Calculated properties

We ran r2SCAN on Ge substituting for Al (site 2 of 3) in In5Al3As8 [Cm] (1 in 6) and found that its substitution energy is 1.85 eV. When Bi substituting for Sr (5-fold site) in Sr3Sn2O7 [Cmcm] (1 in 6) is calculated with HSE06 (remark: doubtful: it includes the strain energy of another functional's geometry), the substitution energy is 6.56 eV. When Bi substituting for Ge (site 2 of 4) in SnSi2Ge3 [P-4m2] (1 in 12) is calculated with HSE06, the substitution energy is 1.50 eV. We ran r2SCAN+D3(BJ) on an antimony dopant on a tellurium site (SbTe) (next to 3 Ta) in TaW3Se6Te2 [No. 156] (substituted fraction x = 1/6) and found that its substitution energy is 0.81 eV. We ran r2SCAN on a scandium dopant on an yttrium site (ScY) in Mg2YAu [No. 216] (substituted fraction x = 1/8) and found that its substitution energy is 0.13 eV. When a phosphorus dopant on an oxygen site (PO) (2-fold site) in In2Ti2O7 [No. 12] (substituted fraction x = 1/21) is calculated with SOGGA11 (remark: doubtful: it includes the strain energy of another functional's geometry), the substitution energy is 6.36 eV. We ran HSE06+D3(BJ) on an aluminum dopant on a tin site (AlSn) (site 1 of 2) in ZrSn3Se8 [No. 10] (substituted fraction x = 1/9) (remark: doubtful: it includes the strain energy of another functional's geometry) and found that its substitution energy is -0.25 eV. We ran r2SCAN on an aluminum dopant on a cobalt site (AlCo) in Zr5CoPb3 [No. 193] (substituted fraction x = 1/4) and found that its substitution energy is -0.69 eV.